Computed values

r2SCAN+rVV10 gives the reaction Si-Si + HCl → Si-Cl + H-Si of one molecule with one Si-Si bond in hydrogenated amorphous silicon carbide (SiC:H) with 42% H (modelled as Si40C44H60) (at one 2.4 Å bond picked for a low transition state, with the attacked Si bonded to 3 C and 1 Si, and the leaving Si to 3 C and 1 Si at angles of 96°, 101° and 118° to the bond, with the molecule beside it, before it reacts) (remark: the glass is a bond-switching model) a Bader charge of the attacked Si of 2.11 e, a Bader charge of the leaving Si of 2.01 e, a Bader charge of the molecule's Cl of -0.38 e and a Bader charge of the transferred H of 0.32 e.
HSE06-D3//r2SCAN+rVV10 gives atomic F adsorbed on α-cristobalite SiO2(101) with 2.4 OSiMe3 and 2.4 OH per nm² (coverage 0.61 per nm², reacted: on 1 Si, CH3 came loose from the slab, and in the surface 1 Si-C bond opened) (remark: not checked against measurements; one of several forms of this termination; other products may be lower) a reactive adsorption energy from the gas (negative if exothermic) of -3.25 eV.
LAK on r2SCAN geometries predicts that Si (Fd-3m) with Sn on 0.463% of the Si sites (2.3×10²⁰ cm⁻³) (periodic array of neutral dopants, at the undoped r2SCAN lattice, no spin-orbit coupling) (remark: not checked against measurements) has a band velocity relative to the undoped band's (corrected for the array's band folding, conduction band, at the level that one electron per dopant would reach) of 1, a spectral weight kept by the unfolded band (conduction band, at the level that one electron per dopant would reach) of 99 %, a share of the band on Sn (conduction band, at the level that one electron per dopant would reach) of 0.7 % and a share of the band on the replaced atom before doping (conduction band, at the level that one electron per dopant would reach) of 0.5 %.
harmonic transition-state theory on rev-vdW-DF2 predicts that the reaction Ni(iPr-amd)2* → Ni(CH3CH(CH2)NC(CH3)NCH(CH3)CH3)(iPr-amd)* + H* on Al/Ni-terminated NiAl(110) precovered with 8.5 H per nm² (1.64 nm² cell, iPr-amd: N,N'-diisopropylacetamidinate) (remark: this method missed its lab check on clean surfaces' barriers; may be too fast, as any rise to the separated fragments isn't counted) has a log10 of the forward rate constant in s⁻¹ (200 °C) of 1.8, a log10 of the forward rate constant in s⁻¹ (300 °C) of 3.9 and a log10 of the forward rate constant in s⁻¹ (400 °C) of 5.4.
ωB97M-V//PBE0-D3(BJ) gives the gas-phase reaction SiH3N(C(CH3)(NCH3))(CH3) → SiH3N(C(CH3)(N))(CH3) + CH3 (remark: not checked against measurements) a reaction enthalpy at 298 K of 329.4 kJ/mol.
DFT (PBEsol) predicts that O diffusion along the coincidence interface of Rh(111) with O-terminated α-quartz SiO2(0001) (13:4 lattice match, 13.9° rotation, strains of -1.5% and -1.5% in SiO₂) (remark: the same calculation in r2SCAN missed its lab check; an idealized interface) has an activation energy including any defect formation (along [-101]) of 1.93 eV, an activation energy including any defect formation (along [1-21]) of 1.93 eV, an activation energy in the easiest direction minus the bulk's of 0.45 eV and an activation energy in the easiest direction minus the bulk's, plus the segregation energy of -1.84 eV.
ωB97M-V//r2SCAN+rVV10 gives the etch step (*Ge)2SiCl2 + HCl(g) → (*Ge)SiCl3 + *GeH (HCl breaking the Si-Ge back bond; once the site has reacted with 1 Cl2; Ge in place of three of the site's Si neighbours) on Cl-terminated Si(100)-(2×1), one Cl per dimer atom (1.18 nm² slab cell) (remark: r2SCAN+rVV10 missed its lab check on barriers; a lower path may exist; includes the strain of a crowded layer) an activation barrier (from the adsorbed state) of 2.10 eV, a transition-state energy (relative to the separated reactants) of 1.93 eV, a reverse barrier of 2.10 eV and an overall barrier (largest rise from any state to a later one) of 2.10 eV.
LAK on r2SCAN geometries predicts that the P6₃mc phase of ZnO with 2.08% of its zinc atoms replaced by molybdenum (8.8×10²⁰ cm⁻³) (periodic charge-neutral doping, pristine r2SCAN lattice constants, SOC not included) (remark: not checked against measurements) has a magnetic moment per dopant of 2.03 μB, a magnetic moment on Mo of 1.67 μB and a magnetic moment on Mo's neighbors of 0.16 μB.
LAK predicts that O on N's site in a stack of amorphous Ta2O5 between TiN(001) electrodes with 5.2 more O per nm² (in the electrode's outer plane at interface 1, at a site bonded to 5 Ti, 8.6×10¹³ per cm²) (remark: one site in one model; not checked against measurements) has a formation energy at the electrode's Fermi level (against O2 molecules and N2 molecules) of -2.65 eV.
r2SCAN+rVV10 gives an in-layer tungsten interstitial in freestanding single-layer 2H-WS₂ biaxially stretched by 2% a most stable charge with Fermi level in mid gap of 0.00 e.
LAK on r2SCAN+rVV10 geometries gives 2H-WS₂ (P63/mmc) substitutionally doped with chlorine to 7.7×10²⁰ cm⁻³ (2.08% of the sulfur sites) (non-SOC calculation, bulk layered phase, ordered array of charge-neutral dopants, undoped lattice constants from r2SCAN+rVV10) (remark: not checked against measurements) a theoretical band gap of the undoped host of 1.193 eV.
r2SCAN meta-GGA predicts that Ti2InN in P63/mmc (r2SCAN structure) has a mean Fermi velocity of 3.90 ×10⁵ m/s.
DD-RSH-CAM predicts that a Ta interstitial defect in monoclinic HfO₂ in P2₁/c, #14 (remark: a lower state may be missing; this method missed its lab check on levels) has an emission width at 300 K (hole capture at charge +3) of 0.69 eV.
DFT-LDA predicts that HfO₂, orthorhombic Pbca, antipolar, V_O site fraction 6.25%, uncompensated (supercell of Hf₃₂O₆₀, σij = 0 for all components) (remark: not checked against measurements) has an energy relative to the polar Pca21 phase of -19.2 meV per formula unit.
HSE06 on r2SCAN geometries gives an O atom (bonded to 2 Ga and 2 Zn; 3.36 Å from the defect) at an O vacancy (charge +2; the missing O was bonded to 2 Ga and 1 Zn; nearest metals Ga at 2.3 Å, Zn at 2.4 Å, Ga at 2.4 Å, Ga at 3.1 Å and In at 3.5 Å) in a-InGaZnO₄ (remark: such values missed their lab check; a learned potential made the glass) a quadrupole coupling C_Q of ¹⁷O of 3.42 MHz.
transition-state theory on r2SCAN+rVV10 gives a stepped Cu(100) surface with a single Rh adatom at a close-packed step (remark: this method missed its lab check on barriers; the adatom is metastable, as it's lower once it enters or rearranges the surface) a rate per path of hopping on the terrace (25 °C) of 0.0013 s⁻¹, a rate per path of hopping on the terrace (100 °C) of 1.7 s⁻¹, a rate per path of hopping on the terrace (250 °C) of 5800 s⁻¹ and a rate per path of hopping on the terrace (400 °C) of 540000 s⁻¹.